Calculated properties

surface reaction CH3CHC(O)CHCHCHC_ads → CH3CHC(O)CCHCHC_ads + H_ads on single-crystal Ir(111)
functional: RPBE//rev-vdW-DF2
remark: not checked against measurements
reaction energy (each species adsorbed separately): 0.12 eV

Si(100)-(2×1):Cl with one Cl per dimer atom, reaction Cl* + SiH4 → H* + SiH3Cl, 1.18 nm² periodic slab model
functional: HSE06-D3(BJ)//r2SCAN+rVV10
remark: not checked against measurements
reaction energy (from the separated reactants to the separated products): 0.03 eV

elementary step *SiHCl2 → *SiHCl + *Cl on tetragonal-phase MoSi2(110) with mixed Mo/Si termination
functional: r2SCAN+rVV10//rev-vdW-DF2
remark: not checked against measurements
reaction energy (each species adsorbed separately): -0.46 eV

amorphous Al2O3 with 7.2 OH/nm², reaction [CH3O3S]* + MoO2Cl2 → Cl* + [CH3O3S]MoO2Cl at a full inhibitor layer of methanesulfonic acid (bound by MeSO3H + OH* → CH3SO3* + H2O; 3.6 per nm²), 1.11 nm² periodic slab model
functional: optB88-vdW//r2SCAN+rVV10
remark: not checked against measurements; one patch of a glass that a learned potential made; the slab has a lower form
reaction energy (from the separated reactants to the separated products): 1.00 eV